First-principles data

MACE-MPA-0 (machine-learned potential) predicts that ordered In₀.₈Al₀.₂N (R3m, no. 160) has a lowest zone-centre optic mode frequency (negative when imaginary) of 53.79 cm^-1.
r2SCAN+D3(BJ) predicts that rutile TiO₂ (P4₂/mnm, no. 136) (biaxial ε_∥ = +0.5%, (001) plane) has a lowest zone-centre optic mode frequency (negative when imaginary) of 82.73 cm^-1, a relative permittivity ε_r (electronic contribution, averaged over directions) of 6.971, a n_∞ (orientational average) of 2.640 and a birefringence (n_e − n_o) of 0.235. In experiments on unstrained TiO2 (rutile, P42/mnm), the electronic permittivity is 7.37 (weighted mean over directions), the refractive index is 2.6 (single crystal, at 1000 nm) and the size of the birefringence is 0.287 (mean value).
PBE gives CoNiAs2 (P-3m1) (-1.6% uniaxial strain along [11-20]) a lowest zone-centre optic mode frequency (negative when imaginary) of 112.9 cm^-1.
PBEsol gives Ga₂InSbAs₂ (P3m1, no. 156) a lowest zone-centre optic mode frequency (negative when imaginary) of 31.99 cm^-1.
PET-OMAD-S (machine-learned potential) gives Na₄CuTl₃ (P4̄m2, no. 115) a lowest zone-centre optic mode frequency (negative when imaginary) of 33.26 cm^-1.
MACE-MPA-0+D3(BJ) (machine-learned potential) gives MgSiSb₂O₈ (Amm2, no. 38) a lowest zone-centre optic mode frequency (negative when imaginary) of 72.56 cm^-1.
r2SCAN predicts that a sheet of GaTe (+3% biaxial strain in its plane) has a lowest zone-centre optic mode frequency (negative when imaginary) of 46.31 cm^-1.
PBEsol gives Sn3Si5 (P-43m) (+1.2% uniaxial strain along [111]) a lowest zone-centre optic mode frequency (negative when imaginary) of 65.57 cm^-1.